Calculated properties

An O atom (bonded to 3 In and 1 Ga; 3.45 Å from the defect) at an O vacancy holding one H (charge -1; as H on metal; the missing O was bonded to 1 In, 1 Ga and 1 Zn; nearest metals In at 1.9 Å, Ga at 2.1 Å, Zn at 2.1 Å, Ga at 2.8 Å and Ga at 3.2 Å) in am-InGaZnO₄ was studied in r2SCAN (remark: such values missed their lab check; a learned potential made the glass; it may ionize in a larger cell; metals trap two of the electrons, and in HSE06 such forms are almost never as stable as charge +1), where its NQCC C_Q for ¹⁷O equals 1.93 MHz and its EFG asymmetry parameter η equals 0.69.